Simulation summary

## P1 Sc1 Se1 (space group #62)
r²SCAN results
Sc 3d PDOS per atom integrated over occupied states: 1.8
P 3p PDOS per atom integrated over occupied states: 3.5
Se 4p PDOS per atom integrated over occupied states: 4.6
band center ε_4p − E_F of occupied Se states: -3.35 eV

## Mg1 Pd4 Sn3 Sr2 (space group #115)
r²SCAN results
Pd 4d PDOS per atom integrated over occupied states: 9.5
band center ε_4d − E_F of occupied Pd states: -3.20 eV
Sn 5s PDOS per atom integrated over occupied states: 1.5
band center ε_5s − E_F of occupied Sn states: -7.57 eV
Sn 5p PDOS per atom integrated over occupied states: 3.1
band center ε_5p − E_F of occupied Sn states: -2.64 eV

## Se5 Tl4 U1 (space group #87)
r²SCAN+rVV10 results
Tl 6s PDOS per atom integrated over occupied states: 1.8
Tl 6s-band center vs. VBM (occupied states): -4.08 eV
Tl 6p PDOS per atom integrated over occupied states: 1.0
U 6d PDOS per atom integrated over occupied states: 2.8
U 5f PDOS per atom integrated over occupied states: 2.8
U 5f-band center vs. VBM (occupied states): -0.91 eV

## Hf1 Sb2 Sn4 Zr2 (space group #5)
r²SCAN results
Sn 5p PDOS per atom integrated over occupied states: 2.6
band center ε_5p − E_F of occupied Sn states: -3.47 eV
Sb 5s PDOS per atom integrated over occupied states: 1.6
band center ε_5s − E_F of occupied Sb states: -9.82 eV
Sb 5p PDOS per atom integrated over occupied states: 3.3
band center ε_5p − E_F of occupied Sb states: -3.74 eV

## Pd5 Pt2 Zn4 (space group #12)
r²SCAN results
Pd 4d PDOS per atom integrated over occupied states: 9.5
band center ε_4d − E_F of occupied Pd states: -2.77 eV
Pt 5d PDOS per atom integrated over occupied states: 9.2
band center ε_5d − E_F of occupied Pt states: -3.01 eV
Zn 3d PDOS per atom integrated over occupied states: 10
band center ε_3d − E_F of occupied Zn states: -7.27 eV

## C12H14O4S (space group P21)
r²SCAN+rVV10 results
S 3p PDOS per atom integrated over occupied states: 2.8
S 3p-band center vs. VBM (occupied states): -4.51 eV

## Am1 Cr2 La3 O12 V2 (space group #3)
r²SCAN+U results
O 2p PDOS per atom integrated over occupied states: 4.9
O 2p-band center vs. VBM (occupied states): -4.34 eV

## Ca1 Ru2 Si2 (space group #139)
r²SCAN results
Ru 4d PDOS per atom integrated over occupied states: 7.7
band center ε_4d − E_F of occupied Ru states: -2.38 eV
Si 3p PDOS per atom integrated over occupied states: 2.9
band center ε_3p − E_F of occupied Si states: -3.43 eV

## Au2 Ba1 Br8 (space group #97)
r²SCAN+rVV10 results
Ba 5p PDOS per atom integrated over occupied states: 6.0
Ba 5p-band center vs. VBM (occupied states): -11.57 eV
Au 5d PDOS per atom integrated over occupied states: 9.2
Au 5d-band center vs. VBM (occupied states): -3.81 eV
Br 4p PDOS per atom integrated over occupied states: 5.4
Br 4p-band center vs. VBM (occupied states): -1.59 eV

## K₃NpO₄(OH)₂·2H₂O (space group #14)
r²SCAN results
O 2p PDOS per atom integrated over occupied states: 4.8
O 2p-band center vs. VBM (occupied states): -2.37 eV
H 1s PDOS per atom integrated over occupied states: 0.3
H 1s-band center vs. VBM (occupied states): -6.46 eV

## Ba1 Mo1 O6 V1 (space group #5)
r²SCAN+U results
O 2p PDOS per atom integrated over occupied states: 4.9
O 2p-band center vs. VBM (occupied states): -3.75 eV

## ordered In₀.₂₅Ga₀.₇₅N (space group #156)
r²SCAN results
Ga 4p PDOS per atom integrated over occupied states: 0.9
Ga 4p-band center vs. VBM (occupied states): -3.48 eV
N 2p PDOS per atom integrated over occupied states: 4.2
N 2p-band center vs. VBM (occupied states): -2.99 eV

## Au1 Ba1 In2 (space group #63)
r²SCAN results
Ba 5p PDOS per atom integrated over occupied states: 6.0
band center ε_5p − E_F of occupied Ba states: -14.07 eV
Au 5d PDOS per atom integrated over occupied states: 9.6
band center ε_5d − E_F of occupied Au states: -4.89 eV
In 5s PDOS per atom integrated over occupied states: 1.4
band center ε_5s − E_F of occupied In states: -5.21 eV

## Nb5 Ru6 Sc1 (space group #10)
r²SCAN results
Sc 3d PDOS per atom integrated over occupied states: 1.8
band center ε_3d − E_F of occupied Sc states: -2.84 eV
Nb 4d PDOS per atom integrated over occupied states: 4.0
band center ε_4d − E_F of occupied Nb states: -3.13 eV
Ru 4d PDOS per atom integrated over occupied states: 7.3
band center ε_4d − E_F of occupied Ru states: -3.08 eV

## I2 Li1 O4 Sb3 (space group #38)
r²SCAN results
I 5p PDOS per atom integrated over occupied states: 5.4
I 5p-band center vs. VBM (occupied states): -1.70 eV

## Er1 In1 Zn1 (space group #194)
r²SCAN results
In 5p PDOS per atom integrated over occupied states: 2.9
band center ε_5p − E_F of occupied In states: -2.29 eV

## Ge1 In1 Rh2 (space group #59)
r²SCAN results
Ge 4s PDOS per atom integrated over occupied states: 1.4
band center ε_4s − E_F of occupied Ge states: -9.33 eV
Ge 4p PDOS per atom integrated over occupied states: 2.5
band center ε_4p − E_F of occupied Ge states: -3.96 eV

## Ag1 Cu3 F7 (space group #12)
r²SCAN+U results
Ag 4d PDOS per atom integrated over occupied states: 9.9
Ag 4d-band center vs. VBM (occupied states): -0.72 eV
Cu 3d PDOS per atom integrated over occupied states: 9.1
Cu 3d-band center vs. VBM (occupied states): -4.06 eV
F 2p PDOS per atom integrated over occupied states: 5.7
F 2p-band center vs. VBM (occupied states): -4.18 eV

## C₁₄H₂₈CuN₂O₁₂S₂ (space group #2)
r²SCAN+rVV10 results
N 2p PDOS per atom integrated over occupied states: 4.0
N 2p-band center vs. VBM (occupied states): -7.26 eV
H 1s PDOS per atom integrated over occupied states: 0.6
H 1s-band center vs. VBM (occupied states): -6.20 eV
Cu 3d PDOS per atom integrated over occupied states: 9.2
Cu 3d-band center vs. VBM (occupied states): -1.84 eV

## Ba1 F6 Ge1 (space group #166)
r²SCAN results
Ba 5p PDOS per atom integrated over occupied states: 6.0
Ba 5p-band center vs. VBM (occupied states): -8.95 eV
Ge 4s PDOS per atom integrated over occupied states: 0.5
Ge 4s-band center vs. VBM (occupied states): -6.32 eV
Ge 4p PDOS per atom integrated over occupied states: 0.7
Ge 4p-band center vs. VBM (occupied states): -3.64 eV

## Ge4 Ti3 Zr2 (space group #14)
r²SCAN results
Zr 4d PDOS per atom integrated over occupied states: 3.2
band center ε_4d − E_F of occupied Zr states: -2.07 eV
Ti 3d PDOS per atom integrated over occupied states: 3.0
band center ε_3d − E_F of occupied Ti states: -1.58 eV
Ge 4s PDOS per atom integrated over occupied states: 1.3
band center ε_4s − E_F of occupied Ge states: -9.10 eV

## Ag2 Cr1 F8 Ga1 (space group #65)
r²SCAN+U results
Cr 3d PDOS per atom integrated over occupied states: 3.9
Cr 3d-band center vs. VBM (occupied states): -2.81 eV
F 2p PDOS per atom integrated over occupied states: 5.6
F 2p-band center vs. VBM (occupied states): -4.43 eV

## NiMn2Te4 (space group Fd-3m)
r²SCAN results
Ni 3d PDOS per atom integrated over occupied states: 8.9
band center ε_3d − E_F of occupied Ni states: -1.93 eV
Mn 3d PDOS per atom integrated over occupied states: 5.5
band center ε_3d − E_F of occupied Mn states: -3.47 eV
Te 5s PDOS per atom integrated over occupied states: 1.9
band center ε_5s − E_F of occupied Te states: -11.51 eV

## AgCo(SO4)2 (space group C2/m)
r²SCAN+U results
O 2p PDOS per atom integrated over occupied states: 4.9
band center ε_2p − E_F of occupied O states: -3.87 eV

## Ti6Co7Al16 (space group Fm-3m)
r²SCAN results
Ti 3d PDOS per atom integrated over occupied states: 2.9
band center ε_3d − E_F of occupied Ti states: -1.49 eV
Co 3d PDOS per atom integrated over occupied states: 8.1
band center ε_3d − E_F of occupied Co states: -1.78 eV
Al 3p PDOS per atom integrated over occupied states: 2.3
band center ε_3p − E_F of occupied Al states: -3.74 eV

## C1 Cu1 Na2 O7 P1 (space group #11)
r²SCAN results
Cu 3d PDOS per atom integrated over occupied states: 9.0
Cu 3d-band center vs. VBM (occupied states): -2.94 eV
C 2p PDOS per atom integrated over occupied states: 1.3
C 2p-band center vs. VBM (occupied states): -5.83 eV
P 3p PDOS per atom integrated over occupied states: 1.0
P 3p-band center vs. VBM (occupied states): -4.95 eV

## Ge1 Pt1 Sc1 (space group #62)
r²SCAN results
Sc 3d PDOS per atom integrated over occupied states: 1.8
band center ε_3d − E_F of occupied Sc states: -2.44 eV
Pt 5d PDOS per atom integrated over occupied states: 9.0
band center ε_5d − E_F of occupied Pt states: -4.09 eV
Ge 4s PDOS per atom integrated over occupied states: 1.4
band center ε_4s − E_F of occupied Ge states: -9.48 eV

## ordered Hf₀.₇₅Zr₀.₂₅Pt (space group #6)
r²SCAN results
Hf 5d PDOS per atom integrated over occupied states: 2.9
band center ε_5d − E_F of occupied Hf states: -2.97 eV
Zr 4d PDOS per atom integrated over occupied states: 3.0
band center ε_4d − E_F of occupied Zr states: -2.77 eV
Pt 5d PDOS per atom integrated over occupied states: 8.8
band center ε_5d − E_F of occupied Pt states: -4.19 eV

## Zr4Cu3Zn (space group P4/mmm)
r²SCAN results
Zr 4d PDOS per atom integrated over occupied states: 3.3
band center ε_4d − E_F of occupied Zr states: -2.00 eV
Cu 3d PDOS per atom integrated over occupied states: 9.6
band center ε_3d − E_F of occupied Cu states: -3.37 eV
Zn 3d PDOS per atom integrated over occupied states: 9.9
band center ε_3d − E_F of occupied Zn states: -7.42 eV

## stibioclaudetite (SbAsO₃)
r²SCAN+rVV10 results
Sb 5s PDOS per atom integrated over occupied states: 1.6
Sb 5s-band center vs. VBM (occupied states): -5.73 eV
Sb 5p PDOS per atom integrated over occupied states: 1.5
Sb 5p-band center vs. VBM (occupied states): -3.31 eV
As 4s PDOS per atom integrated over occupied states: 1.3
As 4s-band center vs. VBM (occupied states): -6.84 eV

## Al2 Ga2 Sn1 (space group #139)
r²SCAN results
Sn 5s PDOS per atom integrated over occupied states: 1.7
band center ε_5s − E_F of occupied Sn states: -5.94 eV
Sn 5p PDOS per atom integrated over occupied states: 1.9
band center ε_5p − E_F of occupied Sn states: -3.18 eV

## La3 Mn4 O12 Sr1 (space group #229)
r²SCAN+U results
La 5d PDOS per atom integrated over occupied states: 1.1
band center ε_5d − E_F of occupied La states: -4.48 eV
La 4f PDOS per atom integrated over occupied states: 0.2
band center ε_4f − E_F of occupied La states: -3.49 eV
Mn 3d PDOS per atom integrated over occupied states: 4.9
band center ε_3d − E_F of occupied Mn states: -4.66 eV